{"compound": "Ca₃ZnAl₃Ge₂ (101̄0)", "space_group": "#189", "system": "t_film = 12.1 Å", "method": "BEEF-vdW", "density of states within about 0.2 eV of the Fermi level [states/eV per atom]": 0.290}
{"compound": "Au₂Sb (0001)", "space_group": "#194", "system": "t_film = 8.6 Å", "method": "r2SCAN+SOC", "density of states within about 0.2 eV of the Fermi level [states/eV per atom]": 0.356}
{"compound": "WSi (110)", "space_group": "#129", "system": "t_film = 11.2 Å", "method": "r2SCAN", "density of states within about 0.2 eV of the Fermi level [states/eV per atom]": 0.422}
{"compound": "ScAuIn", "space_group": "#189", "method": "r2SCAN", "density of states within about 0.2 eV of the Fermi level [states/eV per atom]": 0.261}
{"compound": "HfCoSi (001)", "space_group": "#62", "system": "t_film = 10.5 Å", "method": "r2SCAN", "density of states within about 0.2 eV of the Fermi level [states/eV per atom]": 0.809}
{"compound": "MgSc₄C₂S (112̄0)", "space_group": "#187", "system": "t_film = 6.7 Å", "method": "LDA", "density of states within about 0.2 eV of the Fermi level [states/eV per atom]": 0.469}
{"compound": "SrNbO3", "space_group": "Pnma", "system": "(001) surface, 8.5 Å film", "method": "PBEsol", "density of states within about 0.2 eV of the Fermi level [states/eV per atom]": 0.401}
{"compound": "Pt₂Al₃ (112̄0)", "space_group": "#164", "system": "t_film = 4.2 Å", "method": "r2SCAN", "remark": "doubtful", "density of states within about 0.2 eV of the Fermi level [states/eV per atom]": 0.434}
{"compound": "PdAuNiSn₂ (112̄0)", "space_group": "#156", "system": "t_film = 8.7 Å", "method": "vdW-DF3-opt1", "remark": "doubtful", "density of states within about 0.2 eV of the Fermi level [states/eV per atom]": 0.519}
{"compound": "Mg₄Zr₅ (100)", "space_group": "#139", "system": "t_film = 14.1 Å", "method": "LDA", "density of states within about 0.2 eV of the Fermi level [states/eV per atom]": 1.228}
{"compound": "Ca₂MgAg₃ (101̄0)", "space_group": "#164", "system": "t_film = 8.7 Å", "method": "HSEsol", "remark": "doubtful", "density of states within about 0.2 eV of the Fermi level [states/eV per atom]": 0.489}
{"compound": "Zr4CuGa", "space_group": "P4/mcc", "system": "(101) surface, 6.1 Å film", "method": "HSE06", "density of states within about 0.2 eV of the Fermi level [states/eV per atom]": 0.824}
{"compound": "CoNi3Cu2", "space_group": "P3m1", "system": "(11-20) surface, 3.7 Å film", "method": "HSE06", "density of states within about 0.2 eV of the Fermi level [states/eV per atom]": 0.226, "spin polarisation near the Fermi level [%]": -7.25, "largest spin moment on one atom [μB]": 2.271}
{"compound": "ZrMo₂Se₄Te₂", "space_group": "#8", "system": "free-standing 2D crystal, number of layers: 2", "method": "HSE06+D3(BJ)", "density of states within about 0.2 eV of the Fermi level [states/eV per atom]": 0.247}
{"compound": "TiRh₅Zn₂ (100)", "space_group": "#139", "system": "t_film = 9.8 Å", "method": "LDA", "density of states within about 0.2 eV of the Fermi level [states/eV per atom]": 0.827}
{"compound": "AgIn₅", "system": "slab model of the (010) surface, around 13 Å in thickness", "method": "HSE06", "remark": "doubtful", "density of states within about 0.2 eV of the Fermi level [states/eV per atom]": 0.373}